Computed values

Sr2TiNbB8 (Immm)
functional: RPA@r²SCAN
energy of mixing from SrNbB4 and SrTiB4 in the P6/mmm structure: -1.593 meV/atom